Co4Cr16O39 (space group Pmm2)
functional: r²SCAN+U
remark: the magnetic order is undecided
magnetization M: 0.41 μB per atom